Formula  Space group  Case  Functional  Result
MoPd7  Fmmm  -  r²SCAN  lattice constant a 5.540 Å; lattice constant b 5.541 Å; lattice constant c 15.53 Å
Al5PAs2Sb2  R3m  neutral Sb-on-P antisite, 70-atom cell  GGA-PBEsol  computed widest gap near the Fermi level 0.591 eV; computed gap between filled and empty levels 0.591 eV